Relaxed structures from a DFT study of Pd on Nb's site at the 1/2⟨111⟩ edge dislocation in Nb (Im-3m)

They can include metastable forms and reference structures, such as a clean host or a free molecule. Learned potentials proposed many of the starting structures, and made any amorphous part.

The defect in the dipole's cell (Nb413Pd), relaxed in PBEsol with the first 231 atoms held:
414
Lattice="32.6508 0 0 0.5205 27.8185 -2.6723 0 0 8.0168" pbc="T T T"
Nb 3.41 17.716 -1.375
Nb 6.192 17.789 -1.361
Nb 11.879 22.409 -1.353
Nb 11.954 26.943 -1.353
Nb 9.033 27.004 -1.351
Nb 8.995 17.804 -1.336
Nb 11.789 17.762 -1.32
Nb 6.155 22.422 -1.344
Nb 9.017 22.437 -1.348
Nb 3.171 26.859 -1.346
Nb 6.121 26.969 -1.348
Nb 3.302 5.685 -0.053
Nb 6.39 5.885 -0.086
Nb 15.481 1.141 0.003
Nb 3.584 1.307 -0.032
Nb 12.477 1.31 0.004
Nb 6.557 1.438 -0.029
Nb 9.505 1.443 -0.002
Nb 21.5 5.403 -0.008
Nb 27.224 5.407 -0.016
Nb 18.624 5.462 0.002
Nb 30.104 5.469 -0.021
Nb 0.351 5.561 -0.037
Nb 15.724 5.557 0.021
Nb 12.765 5.692 0.037
Nb 21.573 10.046 -0.038
Nb 24.371 10.016 -0.019
Nb 27.172 10.042 0.006
Nb 18.805 10.137 -0.041
Nb 29.946 10.129 0.016
Nb 16.091 10.279 -0.03
Nb 32.67 10.267 0.012
Nb 2.693 10.448 0
Nb 13.425 10.468 -0.014
Nb 5.356 10.669 -0.003
Nb 10.761 10.688 -0.009
Nb 8.059 10.792 -0.005
Nb 2.559 15.285 -0.034
Nb 13.566 15.306 0.016
Nb 5.293 15.411 -0.029
Nb 10.831 15.423 0.014
Nb 8.061 15.461 -0.008
Nb 5.227 20.105 -0.019
Nb 8.063 20.132 -0.009
Nb 10.899 20.116 -0.001
Nb 13.72 20.061 -0.001
Nb 13.863 24.626 -0.031
Nb 5.172 24.683 -0.001
Nb 8.065 24.728 -0.011
Nb 10.952 24.707 -0.021
Nb 9.659 5.895 0.06
Nb 4.67 8.166 1.25
Nb 7.227 8.385 1.241
Nb 17.57 3.249 1.349
Nb 32.135 3.3 1.299
Nb 2.482 3.455 1.286
Nb 5.515 3.633 1.29
Nb 8.533 3.694 1.328
Nb 20.587 7.726 1.312
Nb 23.418 7.691 1.316
Nb 26.255 7.699 1.328
Nb 29.085 7.746 1.334
Nb 17.778 7.8 1.318
Nb 31.895 7.833 1.331
Nb 15.009 7.916 1.344
Nb 2.006 7.959 1.305
Nb 17.977 12.588 1.302
Nb 31.684 12.628 1.341
Nb 1.711 12.812 1.332
Nb 15.299 12.77 1.318
Nb 4.395 12.996 1.317
Nb 12.624 12.958 1.338
Nb 7.131 13.103 1.322
Nb 9.905 13.091 1.343
Nb 4.333 17.747 1.3
Nb 7.125 17.8 1.319
Nb 9.928 17.796 1.343
Nb 4.239 22.39 1.33
Nb 7.11 22.431 1.327
Nb 9.97 22.432 1.323
Nb 12.837 22.391 1.317
Nb 4.16 26.903 1.324
Nb 12.938 26.906 1.319
Nb 7.095 26.991 1.324
Nb 10.002 26.994 1.32
Nb 14.587 3.4 1.363
Nb 11.556 3.588 1.361
Nb 12.324 8.103 1.392
Nb 9.76 8.363 1.449
Nb 12.713 17.734 1.354
Nb 1.583 1.199 2.643
Nb 4.579 1.356 2.639
Nb 7.54 1.46 2.65
Nb 31.067 5.497 2.647
Nb 1.327 5.598 2.631
Nb 4.307 5.744 2.611
Nb 7.445 5.911 2.619
Nb 22.504 10.029 2.639
Nb 19.723 10.1 2.63
Nb 16.988 10.227 2.637
Nb 3.465 15.334 2.638
Nb 6.213 15.436 2.649
Nb 11.918 24.685 2.648
Nb 13.477 1.254 2.675
Nb 10.491 1.409 2.674
Nb 19.585 5.438 2.669
Nb 22.454 5.392 2.662
Nb 28.182 5.424 2.655
Nb 16.697 5.521 2.687
Nb 13.761 5.641 2.702
Nb 10.708 5.841 2.738
Nb 25.306 10.019 2.662
Nb 28.101 10.064 2.683
Nb 30.86 10.171 2.688
Nb 0.913 10.322 2.68
Nb 14.311 10.4 2.653
Nb 3.578 10.52 2.668
Nb 11.655 10.622 2.663
Nb 6.257 10.727 2.669
Nb 8.96 10.781 2.669
Nb 14.467 15.253 2.684
Nb 11.748 15.392 2.689
Nb 8.987 15.458 2.673
Nb 6.172 20.118 2.656
Nb 9.008 20.131 2.667
Nb 11.842 20.102 2.672
Nb 6.139 24.705 2.668
Nb 9.026 24.729 2.659
Nb 5.519 8.267 3.889
Nb 0.478 3.348 3.967
Nb 15.587 3.345 4.031
Nb 3.492 3.516 3.958
Nb 12.568 3.525 4.036
Nb 6.523 3.672 3.973
Nb 9.539 3.677 4.014
Nb 21.529 7.71 3.985
Nb 24.364 7.689 3.992
Nb 27.2 7.711 4.003
Nb 18.711 7.77 3.987
Nb 30.025 7.771 4.008
Nb 0.172 7.871 3.996
Nb 15.926 7.873 4.006
Nb 2.905 8.016 3.965
Nb 13.208 8.029 4.043
Nb 8.07 8.384 3.988
Nb 16.19 12.708 3.986
Nb 32.579 12.689 4.011
Nb 2.602 12.876 4
Nb 13.518 12.897 4.004
Nb 5.299 13.046 3.986
Nb 8.057 13.111 4.001
Nb 10.819 13.059 4.019
Nb 13.632 17.699 4.026
Nb 5.261 17.772 3.977
Nb 8.06 17.805 4
Nb 10.86 17.782 4.021
Nb 5.198 22.408 4.001
Nb 8.063 22.436 3.999
Nb 10.923 22.423 3.994
Nb 5.144 26.94 3.997
Nb 13.928 26.86 3.991
Nb 8.065 27.003 3.995
Nb 10.976 26.972 3.992
Nb 10.613 8.295 4.126
Nb 14.479 1.197 5.348
Nb 2.585 1.254 5.315
Nb 5.571 1.402 5.312
Nb 11.483 1.362 5.349
Nb 8.523 1.462 5.334
Nb 20.543 5.418 5.339
Nb 26.268 5.395 5.329
Nb 29.142 5.445 5.326
Nb 32.032 5.528 5.313
Nb 2.31 5.639 5.299
Nb 5.342 5.82 5.266
Nb 23.437 10.02 5.318
Nb 26.24 10.027 5.343
Nb 20.645 10.069 5.304
Nb 17.893 10.18 5.306
Nb 15.199 10.337 5.321
Nb 1.804 10.383 5.349
Nb 12.541 10.544 5.335
Nb 4.464 10.599 5.34
Nb 9.86 10.743 5.339
Nb 7.158 10.771 5.339
Nb 1.658 15.23 5.313
Nb 4.376 15.377 5.312
Nb 7.136 15.454 5.328
Nb 4.285 20.088 5.324
Nb 7.117 20.128 5.332
Nb 9.954 20.126 5.343
Nb 12.782 20.083 5.344
Nb 4.203 24.656 5.346
Nb 7.102 24.72 5.337
Nb 9.988 24.722 5.328
Nb 12.888 24.658 5.317
Nb 17.661 5.49 5.352
Nb 14.746 5.596 5.37
Nb 11.752 5.76 5.393
Nb 8.58 5.912 5.356
Nb 29.026 10.093 5.359
Nb 31.768 10.217 5.36
Nb 15.363 15.196 5.351
Nb 9.91 15.445 5.353
Nb 12.66 15.353 5.362
Nb 31.147 3.257 6.648
Nb 1.477 3.4 6.634
Nb 4.504 3.579 6.631
Nb 3.794 8.084 6.621
Nb 6.368 8.347 6.551
Nb 16.581 3.294 6.699
Nb 13.58 3.459 6.709
Nb 10.547 3.64 6.699
Nb 7.53 3.692 6.659
Nb 19.647 7.746 6.658
Nb 22.473 7.699 6.658
Nb 25.31 7.691 6.669
Nb 28.143 7.726 6.677
Nb 16.848 7.834 6.669
Nb 30.961 7.8 6.679
Nb 1.093 7.912 6.66
Nb 14.101 7.968 6.701
Nb 8.903 8.386 6.742
Nb 17.082 12.647 6.652
Nb 0.82 12.751 6.68
Nb 14.409 12.833 6.669
Nb 3.497 12.938 6.667
Nb 11.725 13.014 6.689
Nb 6.211 13.083 6.66
Nb 8.982 13.107 6.681
Nb 11.458 8.194 6.768
Nb 22.589 17.101 -1.357
Nb 27.979 17.186 -1.352
Nb 19.913 17.307 -1.356
Nb 30.642 17.415 -1.354
Nb 0.673 17.588 -1.37
Nb 23.735 21.938 -1.437
Nb 20.651 22.08 -1.409
Nb 17.676 22.239 -1.387
Nb 14.761 22.342 -1.367
Nb 20.923 26.483 -1.366
Nb 17.927 26.644 -1.364
Nb 14.925 26.809 -1.356
Nb 25.281 17.071 -1.346
Nb 17.25 17.505 -1.339
Nb 14.549 17.659 -1.321
Nb 30.078 22.164 -1.293
Nb 33.031 22.282 -1.322
Nb 3.277 22.369 -1.339
Nb 23.897 26.359 -1.345
Nb 26.843 26.418 -1.345
Nb 29.816 26.544 -1.329
Nb 32.822 26.706 -1.335
Nb 27.006 21.964 -1.247
Nb 21.855 19.539 -0.148
Nb 19.244 19.813 -0.058
Nb 19.846 24.309 -0.057
Nb 24.354 0.825 -0.011
Nb 21.443 0.859 -0.004
Nb 27.267 0.869 -0.017
Nb 18.483 0.978 -0.003
Nb 30.231 0.989 -0.019
Nb 0.581 1.145 -0.027
Nb 24.361 5.386 -0.013
Nb 24.379 14.727 -0.017
Nb 21.628 14.781 -0.033
Nb 27.133 14.767 -0.002
Nb 18.931 14.948 -0.019
Nb 29.84 14.919 -0.008
Nb 16.256 15.135 0
Nb 32.519 15.11 -0.023
Nb 24.399 19.548 -0.023
Nb 29.534 19.777 0.046
Nb 32.26 19.937 -0.002
Nb 2.404 20.042 -0.021
Nb 16.514 19.962 -0.019
Nb 22.861 24.155 -0.045
Nb 25.877 24.153 -0.008
Nb 28.886 24.263 0.031
Nb 31.919 24.448 0.024
Nb 16.827 24.494 -0.048
Nb 2.245 24.589 0.009
Nb 26.951 19.488 0.119
Nb 21.698 21.983 1.235
Nb 20.501 3.143 1.341
Nb 23.395 3.098 1.33
Nb 26.283 3.111 1.316
Nb 29.19 3.185 1.308
Nb 20.693 12.444 1.295
Nb 23.45 12.372 1.31
Nb 26.219 12.383 1.332
Nb 28.972 12.47 1.346
Nb 23.491 17.085 1.312
Nb 26.177 17.103 1.326
Nb 20.798 17.221 1.322
Nb 28.869 17.257 1.32
Nb 18.138 17.444 1.328
Nb 31.535 17.475 1.314
Nb 1.58 17.635 1.298
Nb 15.456 17.612 1.348
Pd 24.9 21.988 1.318
Nb 18.647 22.19 1.275
Nb 1.352 22.316 1.344
Nb 15.722 22.312 1.298
Nb 24.873 26.334 1.326
Nb 21.93 26.41 1.315
Nb 27.819 26.428 1.336
Nb 18.936 26.581 1.309
Nb 30.813 26.593 1.34
Nb 1.171 26.759 1.331
Nb 15.926 26.754 1.314
Nb 28.047 22.012 1.405
Nb 31.084 22.201 1.366
Nb 22.712 19.449 2.527
Nb 22.539 14.748 2.643
Nb 19.825 14.885 2.647
Nb 0.762 15.17 2.645
Nb 20.143 19.747 2.591
Nb 17.436 19.92 2.642
Nb 20.861 24.244 2.613
Nb 17.824 24.437 2.619
Nb 14.844 24.586 2.636
Nb 22.417 0.83 2.668
Nb 25.326 0.827 2.656
Nb 19.475 0.927 2.67
Nb 28.254 0.901 2.658
Nb 31.229 1.038 2.653
Nb 16.484 1.083 2.673
Nb 25.314 5.388 2.657
Nb 25.298 14.729 2.661
Nb 28.042 14.806 2.671
Nb 30.735 14.983 2.659
Nb 17.148 15.074 2.666
Nb 25.258 19.547 2.697
Nb 30.439 19.839 2.698
Nb 0.535 19.975 2.661
Nb 14.655 20.033 2.667
Nb 3.343 20.069 2.652
Nb 23.87 24.134 2.652
Nb 26.885 24.169 2.694
Nb 29.9 24.328 2.702
Nb 32.914 24.502 2.691
Nb 3.226 24.626 2.677
Nb 27.813 19.571 2.782
Nb 22.738 21.938 3.893
Nb 19.653 22.148 3.933
Nb 21.469 3.119 4.008
Nb 24.356 3.09 3.995
Nb 27.246 3.127 3.985
Nb 18.554 3.205 4.016
Nb 30.164 3.214 3.98
Nb 21.608 12.409 3.97
Nb 24.373 12.365 3.99
Nb 27.141 12.402 4.011
Nb 18.878 12.535 3.97
Nb 29.882 12.516 4.018
Nb 24.389 17.06 3.988
Nb 27.08 17.127 3.997
Nb 21.692 17.155 3.993
Nb 29.757 17.34 3.998
Nb 19.029 17.382 3.996
Nb 32.427 17.533 3.981
Nb 16.357 17.563 4.014
Nb 2.49 17.68 3.969
Nb 29.085 22.102 4.048
Nb 32.052 22.248 4.028
Nb 2.313 22.344 4.01
Nb 16.696 22.277 3.963
Nb 13.798 22.368 3.985
Nb 22.902 26.407 3.995
Nb 25.846 26.364 3.996
Nb 19.933 26.529 3.979
Nb 28.824 26.498 4.017
Nb 16.927 26.699 3.982
Nb 31.822 26.653 4.013
Nb 2.172 26.81 4.002
Nb 26.027 21.942 4.084
Nb 23.573 19.45 5.233
Nb 21.011 19.675 5.229
Nb 23.382 0.822 5.338
Nb 26.292 0.836 5.327
Nb 20.457 0.89 5.337
Nb 29.237 0.938 5.326
Nb 17.484 1.029 5.342
Nb 32.229 1.089 5.321
Nb 23.407 5.387 5.333
Nb 23.457 14.727 5.323
Nb 26.218 14.739 5.336
Nb 20.723 14.827 5.313
Nb 28.945 14.856 5.342
Nb 18.039 15.013 5.333
Nb 31.626 15.049 5.325
Nb 18.347 19.874 5.299
Nb 1.466 20.013 5.328
Nb 15.588 20.001 5.333
Nb 24.872 24.122 5.331
Nb 21.871 24.198 5.288
Nb 18.833 24.383 5.287
Nb 15.833 24.542 5.303
Nb 26.086 19.466 5.444
Nb 28.654 19.711 5.42
Nb 31.34 19.894 5.357
Nb 27.876 24.215 5.375
Nb 30.911 24.398 5.373
Nb 1.257 24.547 5.357
Nb 22.528 12.386 6.648
Nb 19.781 12.485 6.64
Nb 22.431 3.106 6.676
Nb 25.318 3.1 6.662
Nb 19.527 3.176 6.688
Nb 28.215 3.152 6.653
Nb 25.298 12.368 6.67
Nb 28.059 12.431 6.688
Nb 30.784 12.57 6.689

The defect in the dipole's cell (Nb413Pd), relaxed in PBEsol with the first 230 atoms held:
414
Lattice="32.6508 0 0 0.5205 27.8185 -2.6723 0 0 8.0168" pbc="T T T"
Nb 25.284 17.039 -1.354
Nb 22.582 17.095 -1.353
Nb 23.793 21.912 -1.389
Nb 20.648 22.086 -1.402
Nb 17.668 22.239 -1.383
Nb 23.89 26.363 -1.35
Nb 20.927 26.477 -1.362
Nb 17.927 26.644 -1.361
Nb 14.924 26.809 -1.356
Nb 19.906 17.304 -1.349
Nb 17.246 17.505 -1.334
Nb 26.84 26.405 -1.327
Nb 3.302 5.685 -0.053
Nb 6.39 5.885 -0.086
Nb 21.847 19.557 -0.133
Nb 19.237 19.814 -0.052
Nb 19.835 24.319 -0.05
Nb 24.354 0.816 -0.009
Nb 21.44 0.858 -0.006
Nb 27.271 0.87 -0.011
Nb 18.482 0.978 -0.004
Nb 15.481 1.141 0.003
Nb 12.477 1.31 0.004
Nb 21.5 5.403 -0.008
Nb 24.36 5.384 -0.013
Nb 27.224 5.407 -0.016
Nb 18.624 5.462 0.002
Nb 30.104 5.469 -0.021
Nb 0.351 5.561 -0.037
Nb 15.724 5.557 0.021
Nb 12.765 5.692 0.037
Nb 21.573 10.046 -0.038
Nb 24.371 10.016 -0.019
Nb 27.172 10.042 0.006
Nb 18.805 10.137 -0.041
Nb 29.946 10.129 0.016
Nb 16.091 10.279 -0.03
Nb 13.425 10.468 -0.014
Nb 24.377 14.71 -0.019
Nb 21.621 14.776 -0.034
Nb 27.14 14.761 -0.001
Nb 18.927 14.946 -0.017
Nb 16.256 15.135 0.001
Nb 24.396 19.438 -0.031
Nb 25.882 24.14 0.009
Nb 22.866 24.154 -0.032
Nb 16.822 24.494 -0.044
Nb 9.659 5.895 0.06
Nb 4.67 8.166 1.25
Nb 7.227 8.385 1.241
Nb 20.5 3.145 1.339
Nb 23.394 3.094 1.328
Nb 26.281 3.11 1.319
Nb 17.57 3.249 1.349
Nb 29.187 3.184 1.31
Nb 32.135 3.3 1.299
Nb 2.482 3.455 1.286
Nb 5.515 3.633 1.29
Nb 8.533 3.694 1.328
Nb 20.587 7.726 1.312
Nb 23.418 7.691 1.316
Nb 26.255 7.699 1.328
Nb 29.085 7.746 1.334
Nb 17.778 7.8 1.318
Nb 31.895 7.833 1.331
Nb 15.009 7.916 1.344
Nb 2.006 7.959 1.305
Nb 20.691 12.442 1.295
Nb 23.449 12.367 1.309
Nb 26.223 12.377 1.333
Nb 28.975 12.471 1.346
Nb 17.977 12.588 1.302
Nb 15.299 12.77 1.318
Nb 23.482 17.05 1.316
Nb 26.185 17.077 1.317
Nb 20.791 17.225 1.321
Nb 18.135 17.444 1.333
Nb 24.929 21.908 1.348
Nb 21.684 22.006 1.252
Nb 18.651 22.197 1.285
Nb 21.92 26.427 1.311
Nb 24.873 26.358 1.333
Nb 27.831 26.449 1.347
Nb 18.929 26.586 1.311
Nb 15.924 26.755 1.314
Nb 14.587 3.4 1.363
Nb 11.556 3.588 1.361
Nb 12.324 8.103 1.392
Nb 9.76 8.363 1.449
Nb 22.695 19.476 2.53
Nb 31.067 5.497 2.647
Nb 1.327 5.598 2.631
Nb 4.307 5.744 2.611
Nb 7.445 5.911 2.619
Nb 22.504 10.029 2.639
Nb 19.723 10.1 2.63
Nb 16.988 10.227 2.637
Nb 22.532 14.739 2.639
Nb 19.82 14.884 2.649
Nb 20.125 19.745 2.602
Nb 17.428 19.921 2.644
Nb 20.848 24.253 2.623
Nb 17.82 24.44 2.623
Nb 22.415 0.834 2.666
Nb 25.322 0.824 2.663
Nb 19.474 0.93 2.667
Nb 28.252 0.904 2.662
Nb 16.484 1.085 2.673
Nb 13.477 1.254 2.675
Nb 19.585 5.438 2.669
Nb 22.454 5.392 2.662
Nb 25.314 5.388 2.658
Nb 28.182 5.424 2.655
Nb 16.697 5.521 2.687
Nb 13.761 5.641 2.702
Nb 10.708 5.841 2.738
Nb 25.306 10.019 2.662
Nb 28.101 10.064 2.683
Nb 30.86 10.171 2.688
Nb 14.311 10.4 2.653
Nb 11.655 10.622 2.663
Nb 25.303 14.714 2.66
Nb 17.146 15.073 2.667
Nb 25.23 19.433 2.723
Nb 23.873 24.131 2.653
Nb 26.89 24.174 2.693
Nb 5.519 8.267 3.889
Nb 22.733 21.94 3.919
Nb 21.468 3.121 4.008
Nb 24.356 3.092 3.997
Nb 27.246 3.13 3.988
Nb 18.552 3.208 4.018
Nb 30.165 3.218 3.98
Nb 0.478 3.348 3.967
Nb 15.587 3.345 4.031
Nb 12.568 3.525 4.036
Nb 6.523 3.672 3.973
Nb 9.539 3.677 4.014
Nb 21.529 7.71 3.985
Nb 24.364 7.689 3.992
Nb 27.2 7.711 4.003
Nb 18.711 7.77 3.987
Nb 30.025 7.771 4.008
Nb 0.172 7.871 3.996
Nb 15.926 7.873 4.006
Nb 2.905 8.016 3.965
Nb 13.208 8.029 4.043
Nb 8.07 8.384 3.988
Nb 21.606 12.408 3.969
Nb 24.373 12.36 3.989
Nb 27.144 12.4 4.012
Nb 18.876 12.534 3.97
Nb 16.19 12.708 3.986
Nb 24.383 17.029 3.989
Nb 21.682 17.154 3.994
Nb 19.022 17.378 4
Nb 16.354 17.561 4.016
Nb 19.643 22.148 3.95
Nb 16.693 22.278 3.967
Nb 22.907 26.388 3.986
Nb 25.856 26.374 4.014
Nb 19.931 26.53 3.982
Nb 16.925 26.699 3.984
Nb 10.613 8.295 4.126
Nb 26.003 21.923 4.066
Nb 23.555 19.439 5.239
Nb 20.999 19.66 5.246
Nb 23.385 0.819 5.338
Nb 26.294 0.843 5.334
Nb 20.46 0.89 5.339
Nb 29.24 0.946 5.333
Nb 17.484 1.03 5.343
Nb 14.479 1.197 5.348
Nb 20.543 5.418 5.339
Nb 23.407 5.386 5.333
Nb 26.268 5.395 5.329
Nb 29.142 5.445 5.326
Nb 32.032 5.528 5.313
Nb 2.31 5.639 5.299
Nb 5.342 5.82 5.266
Nb 23.437 10.02 5.318
Nb 26.24 10.027 5.343
Nb 20.645 10.069 5.304
Nb 17.893 10.18 5.306
Nb 15.199 10.337 5.321
Nb 12.541 10.544 5.335
Nb 23.452 14.719 5.317
Nb 26.226 14.729 5.34
Nb 20.717 14.826 5.315
Nb 18.036 15.011 5.334
Nb 18.34 19.873 5.304
Nb 24.876 24.126 5.34
Nb 21.859 24.197 5.301
Nb 18.825 24.383 5.294
Nb 15.83 24.543 5.306
Nb 17.661 5.49 5.352
Nb 14.746 5.596 5.37
Nb 11.752 5.76 5.393
Nb 8.58 5.912 5.356
Nb 29.026 10.093 5.359
Nb 31.768 10.217 5.36
Nb 26.088 19.455 5.444
Nb 31.147 3.257 6.648
Nb 1.477 3.4 6.634
Nb 3.794 8.084 6.621
Nb 6.368 8.347 6.551
Nb 22.526 12.383 6.646
Nb 19.78 12.485 6.64
Nb 22.432 3.104 6.676
Nb 25.318 3.097 6.667
Nb 19.529 3.174 6.687
Nb 28.215 3.155 6.657
Nb 16.581 3.294 6.699
Nb 13.58 3.459 6.709
Nb 10.547 3.64 6.699
Nb 7.53 3.692 6.659
Nb 19.647 7.746 6.658
Nb 22.473 7.699 6.658
Nb 25.31 7.691 6.669
Nb 28.143 7.726 6.677
Nb 16.848 7.834 6.669
Nb 30.961 7.8 6.679
Nb 1.093 7.912 6.66
Nb 14.101 7.968 6.701
Nb 8.903 8.386 6.742
Nb 25.299 12.364 6.67
Nb 28.062 12.431 6.688
Nb 17.082 12.647 6.652
Nb 14.409 12.833 6.669
Nb 11.458 8.194 6.768
Nb 27.981 17.199 -1.357
Nb 30.64 17.418 -1.367
Nb 0.687 17.594 -1.375
Nb 3.419 17.727 -1.37
Nb 6.192 17.782 -1.364
Nb 14.756 22.344 -1.364
Nb 11.874 22.408 -1.353
Nb 11.951 26.941 -1.353
Nb 6.121 26.967 -1.35
Nb 9.029 26.999 -1.351
Nb 14.546 17.659 -1.32
Nb 8.986 17.807 -1.335
Nb 11.79 17.764 -1.319
Nb 27.054 21.978 -1.277
Nb 30.11 22.169 -1.314
Nb 3.296 22.346 -1.336
Nb 33.056 22.271 -1.326
Nb 6.156 22.422 -1.348
Nb 9.004 22.427 -1.346
Nb 29.826 26.547 -1.328
Nb 32.833 26.706 -1.334
Nb 3.174 26.855 -1.345
Nb 30.234 0.992 -0.014
Nb 0.583 1.146 -0.025
Nb 3.585 1.307 -0.03
Nb 6.558 1.437 -0.031
Nb 9.504 1.444 -0.003
Nb 32.671 10.27 0.012
Nb 2.694 10.451 0
Nb 5.356 10.672 -0.003
Nb 10.759 10.691 -0.009
Nb 8.058 10.794 -0.005
Nb 29.844 14.926 -0.015
Nb 32.52 15.118 -0.027
Nb 2.564 15.3 -0.033
Nb 13.564 15.308 0.016
Nb 5.292 15.421 -0.028
Nb 10.827 15.43 0.015
Nb 8.053 15.475 -0.009
Nb 29.541 19.787 0.022
Nb 32.254 19.932 -0.011
Nb 2.398 20.033 -0.023
Nb 16.51 19.963 -0.016
Pd 5.23 20.096 -0.021
Nb 8.074 20.126 -0.01
Nb 10.91 20.114 0
Nb 13.716 20.063 0
Nb 28.918 24.284 0.028
Nb 31.942 24.45 0.021
Nb 2.265 24.574 0.005
Nb 13.858 24.626 -0.031
Nb 5.172 24.667 -0.002
Nb 8.05 24.711 -0.01
Nb 10.941 24.701 -0.021
Nb 26.94 19.526 0.102
Nb 31.685 12.631 1.34
Nb 1.712 12.819 1.33
Nb 4.395 13.003 1.317
Nb 12.623 12.96 1.338
Nb 7.131 13.109 1.321
Nb 9.903 13.093 1.341
Nb 28.867 17.277 1.316
Nb 31.528 17.482 1.302
Nb 1.588 17.638 1.294
Nb 15.454 17.613 1.349
Nb 4.334 17.739 1.302
Nb 7.115 17.813 1.313
Nb 9.914 17.802 1.343
Nb 1.368 22.304 1.337
Nb 15.721 22.313 1.302
Nb 4.24 22.39 1.331
Nb 7.095 22.412 1.321
Nb 9.951 22.423 1.324
Nb 12.829 22.393 1.32
Nb 30.828 26.602 1.342
Nb 1.182 26.759 1.333
Nb 4.161 26.903 1.325
Nb 12.934 26.903 1.318
Nb 7.092 26.986 1.321
Nb 9.997 26.989 1.318
Nb 12.711 17.735 1.357
Nb 28.098 22.056 1.377
Nb 31.096 22.208 1.356
Nb 1.584 1.197 2.644
Nb 4.58 1.354 2.639
Nb 7.539 1.458 2.649
Nb 0.759 15.179 2.642
Nb 3.461 15.332 2.647
Nb 6.21 15.451 2.644
Nb 0.553 19.971 2.647
Nb 3.354 20.059 2.621
Nb 14.838 24.587 2.638
Nb 11.911 24.682 2.65
Nb 31.233 1.038 2.652
Nb 10.488 1.405 2.675
Nb 0.914 10.323 2.68
Nb 3.578 10.526 2.669
Nb 6.256 10.729 2.668
Nb 8.96 10.783 2.668
Nb 28.047 14.808 2.669
Nb 30.735 14.991 2.652
Nb 14.465 15.255 2.684
Nb 11.744 15.397 2.69
Nb 8.991 15.457 2.677
Nb 27.785 19.627 2.744
Nb 30.437 19.847 2.684
Nb 14.65 20.035 2.67
Nb 6.172 20.113 2.669
Nb 9.003 20.128 2.654
Nb 11.837 20.102 2.674
Nb 29.93 24.345 2.7
Nb 32.937 24.501 2.688
Nb 3.23 24.631 2.682
Nb 6.133 24.689 2.66
Nb 9.024 24.733 2.664
Nb 3.492 3.517 3.958
Nb 29.884 12.52 4.018
Nb 32.58 12.693 4.01
Nb 2.603 12.883 3.999
Nb 13.518 12.898 4.004
Nb 5.299 13.052 3.987
Nb 8.056 13.117 4.001
Nb 10.818 13.062 4.018
Nb 27.088 17.132 3.987
Nb 29.755 17.354 3.985
Nb 32.428 17.541 3.972
Nb 2.505 17.694 3.968
Nb 13.63 17.701 4.027
Nb 5.261 17.779 3.976
Nb 8.044 17.819 4
Nb 10.854 17.786 4.022
Nb 29.113 22.119 4.038
Nb 32.079 22.243 4.023
Nb 2.34 22.329 4.006
Nb 5.198 22.391 4
Nb 8.041 22.421 3.999
Nb 10.912 22.42 3.995
Nb 13.792 22.369 3.987
Nb 28.826 26.498 4.018
Nb 31.829 26.657 4.012
Nb 2.182 26.809 4.003
Nb 5.143 26.939 3.996
Nb 13.926 26.86 3.991
Nb 8.059 26.999 3.994
Nb 10.973 26.971 3.992
Nb 32.231 1.094 5.322
Nb 2.585 1.253 5.316
Nb 5.571 1.403 5.31
Nb 11.482 1.361 5.348
Nb 8.521 1.461 5.332
Nb 1.805 10.385 5.349
Nb 4.464 10.601 5.341
Nb 9.859 10.743 5.339
Nb 7.158 10.775 5.337
Nb 28.949 14.864 5.336
Nb 31.628 15.056 5.321
Nb 1.653 15.233 5.308
Nb 4.381 15.392 5.318
Nb 7.141 15.45 5.321
Nb 31.347 19.894 5.342
Nb 1.477 20.004 5.335
Nb 15.585 20.002 5.335
Nb 4.285 20.082 5.307
Nb 9.938 20.124 5.348
Nb 12.778 20.085 5.343
Nb 7.1 24.722 5.329
Nb 9.979 24.717 5.327
Nb 12.882 24.657 5.318
Nb 15.363 15.197 5.351
Nb 12.657 15.356 5.363
Nb 9.909 15.45 5.353
Nb 28.655 19.714 5.386
Nb 7.107 20.121 5.358
Nb 27.905 24.223 5.37
Nb 30.937 24.401 5.368
Nb 1.267 24.554 5.35
Nb 4.205 24.64 5.353
Nb 4.505 3.579 6.63
Nb 30.787 12.574 6.689
Nb 0.82 12.753 6.68
Nb 3.496 12.945 6.667
Nb 11.724 13.015 6.689
Nb 6.212 13.089 6.66
Nb 8.982 13.112 6.682
